Simulation summary

MnN (space group P4/mmm, No. 123) was studied in r2SCAN, where its density equals 5.58 g/cm³, its energy above competing phases equals 111 meV/atom, its cohesive energy equals 4.49 eV/atom and its states at Fermi level equals 0.31 per eV per atom.
Bi2SeS2 (space group R-3m, No. 166) was studied in r2SCAN+rVV10, where its density equals 6.86 g/cm³, its energy above competing phases equals 42 meV/atom and its cohesive energy equals 3.20 eV/atom.
Ca2MnSnO6 (space group P21/c, No. 14) was studied in r2SCAN+U, where its density equals 5.12 g/cm³ and its energy above competing phases equals 24 meV/atom.
Within r2SCAN+rVV10, Ge4Re3Te3 (space group Im-3m, No. 229) is found to have a density of 10.78 g/cm³, an energy above competing phases of 171 meV/atom and a cohesive energy of 4.68 eV/atom.
KTaW6S14 (space group P-6, No. 174) was studied in r2SCAN+rVV10, where its density equals 5.86 g/cm³, its energy above competing phases equals 0 meV/atom and its cohesive energy equals 5.68 eV/atom.
Within r2SCAN, MgGa2GeN4 (space group I-42m, No. 121) is found to have a density of 5.27 g/cm³, an energy above competing phases of 24 meV/atom and a cohesive energy of 4.47 eV/atom.
Within r2SCAN, Ta5Ni35CuIn5Te4 (space group Amm2, No. 38) is found to have a density of 10.27 g/cm³, an energy above competing phases of 38 meV/atom, a cohesive energy of 4.74 eV/atom and a states at Fermi level of 0.40 per eV per atom.
Within r2SCAN, TiTa2Tl (space group P4/nmm, No. 129) is found to have a density of 12.89 g/cm³, a cohesive energy of 5.58 eV/atom and a states at Fermi level of 1.089 per eV per atom.
Mg12SbTe10I (space group P-4m2) was studied in r2SCAN+rVV10, where its density equals 3.76 g/cm³, its energy above competing phases equals 9 meV/atom and its cohesive energy equals 3.10 eV/atom.
Ba4Mo3O12(AsO4) (space group C2) was studied in r2SCAN, where its density equals 4.86 g/cm³, its energy above competing phases equals 57 meV/atom and its cohesive energy equals 5.59 eV/atom.
When Mg2As2O7 (thortveitite type, C2/m) is measured, the density is 4.004 g/cm³ (X-ray density). Mg2As2O7 (space group P-3, No. 147) was studied in r2SCAN, where its density equals 4.46 g/cm³, its energy above competing phases equals 193 meV/atom and its cohesive energy equals 4.49 eV/atom.
Nb12TlInSi4C6 (space group P-6, No. 174) was studied in r2SCAN, where its density equals 7.65 g/cm³, its energy above competing phases equals 123 meV/atom, its cohesive energy equals 6.61 eV/atom and its states at Fermi level equals 0.40 per eV per atom.
In experiments on Sr(NO3)2 (Pa-3), the density is 2.989 g/cm³ (cubic, single crystal, 293 K). Within r2SCAN, Sr(NO3)2 (space group Pa-3) is found to have a density of 3.00 g/cm³, an energy above competing phases of -354 meV/atom and a cohesive energy of 4.33 eV/atom.
Within r2SCAN+rVV10, Cs2MgBeAs2 (space group Ibam, No. 72) is found to have a density of 4.53 g/cm³, an energy above competing phases of 100 meV/atom and a cohesive energy of 2.85 eV/atom.
Within r2SCAN, GdAg15Al7[BO3(OH)](BO4)7 (space group P1, No. 1) is found to have a density of 6.10 g/cm³, an energy above competing phases of 99 meV/atom and a cohesive energy of 5.24 eV/atom.
Within r2SCAN, zincblende GeC (space group F-43m, No. 216) is found to have a density of 5.87 g/cm³, an energy above competing phases of 385 meV/atom and a cohesive energy of 5.36 eV/atom.